Task: estimate the PBEsol result for NiCo3Al2 (P4/mmm).
Answer: net spin moment 0.38 Bohr magnetons per atom

Task: estimate the r²SCAN+SOC result for Pt₃Zn₃Ta₂ (Pmm2, No. 25) (1 + 1 superlattice).
Answer: density of states within about 0.4 eV of the Fermi energy 0.496 states/eV per atom

Task: estimate the PET-MAD-S 1.6 (machine-learned potential) result for CdMgAt₄ (I-4, No. 82) (1 + 1 superlattice) (remark: doubtful: it relaxed to a cell whose proportions differ from the given one's by over 8%).
Answer: formation enthalpy -0.89 eV/atom

Q: What does r2SCAN give for CoIr2PdSi2Ge2 (Pm) (1 + 1 superlattice)?
A: The formation enthalpy is -0.47 eV/atom.